DFT results

1. amorphous InGaZnO4 of low density (5.24 g/cm³), O atom (bonded to 1 In, 1 Ga and 1 Zn at 1.79 to 2.15 Å), defect-free, quenched sample 6: r2SCAN (remark: such values missed their lab check; a learned potential made the glass) ¹⁷O NMR quadrupolar coupling parameter C_Q 3.96 MHz, asymmetry parameter η of the electric field gradient tensor 0.57